DFT results

formula  system  functional  remark  minimum Cu–Cu bond length [Å]  length of the longest copper–copper bond [Å]  Cu–Cl bond length to the adsorbate [Å]
pristine Cu(111)  surface Cu atom (bonded to 9 Cu, and to Cl of the adsorbate; level with the adsorbate-free surface's top heavy atom; one of 4 alike) beside reacted SiMeCl3 (split into CH3Cl2Si (on Cu) and Cl (on Cu)), surface concentration Γ = 1.14 nm⁻²  r2SCAN+rVV10  other products may be lower  2.49  2.59  2.36